Computed values

1. Hf3TiPd2 (space group P4mm), -2.4% biaxial strain in the (001) plane, other dimensions held: GGA-PBEsol theoretical band gap 0.00 eV
2. Ga3 In4 Sb7 (space group R3m): HISS theoretical smallest direct gap 0.370 eV
3. SiS2 (silicon disulfide) (space group P3_221): GGA-PBEsol min. optical phonon freq. at Γ (imag. as negative) 58.39 cm⁻¹, average electronic part of the relative permittivity 6.268, directionally averaged long-wavelength refractive index 2.504, optical anisotropy Δn (ne − no) 0.165
4. Al1 Ga2 P2 Sb1 (space group Cm): GGA-PBEsol G_VRH 42.11 GPa, Young's modulus (Voigt–Reuss–Hill average) 105.8 GPa, VRH Poisson's ratio 0.256, theoretical Vickers hardness (Hv, empirical model) 6.358 GPa, polycrystalline longitudinal elastic wave velocity vl 5.489 km/s
5. Ru1 Zr5 (space group Cmmm): PET-OMat-S (machine-learned potential) G_VRH 40.41 GPa, Young's modulus (Voigt–Reuss–Hill average) 106.5 GPa, VRH Poisson's ratio 0.318, polycrystalline longitudinal elastic wave velocity vl 4.572 km/s, S-wave velocity of the polycrystalline material 2.361 km/s, ΘD (elastic) 284.0 K
6. Ba2 F2 O1 Se2 Ta2 (space group I4/mmm), same cell size and shape as Ba2V2Se2OF2: HSE density of electronic states g(E) within roughly 0.2 eV on either side of the Fermi level 0.251 states/eV per atom
7. Au2 Ge1 Te3 (space group Imm2): r²SCAN volume 30.5 Å^3/atom
8. Ca1 In3 Sc2 (space group P2/m): optB88-vdW density of electronic states g(E) within roughly 0.4 eV on either side of the Fermi level 0.826 states/eV per atom
9. La1 Nb1 S4 (space group P2/c): GGA-PBEsol min. optical phonon freq. at Γ (imag. as negative) 61.52 cm⁻¹
10. Ga5 N1 P4 (space group I-4): GGA-PBEsol electron band mass 0.11 m_0
11. Al3 Rh1 Ru3 Ta1 (space group Amm2): rSCAN density of electronic states g(E) within roughly 0.2 eV on either side of the Fermi level 0.292 states/eV per atom
12. Hf2 Pt1 Se4 Te2 (space group Cm): r2SCAN+D3(BJ) a-axis length 19.15 Å, b 3.820 Å, cell parameter along the c axis 6.338 Å, density 8.047 g/cc, mean nearest-neighbour distance 2.624 Å, lattice parameter β (conventional cell) 91.30 deg
13. Al1 H6 Rh1 (space group R-3m): r²SCAN volume 6.7 Å^3/atom
14. Ga3 Ir2 Mg3 Rh1 (space group P-62m): HSE12s+SOC theoretical band gap 0.00 eV
15. F2 Nb1 S2 (space group P-1), at p = 1 GPa: HSE06+D3(BJ) theoretical band gap 2.63 eV
16. Br6 K2 P1 Tl1 (space group R-3): GGA-PBEsol theoretical band gap 1.19 eV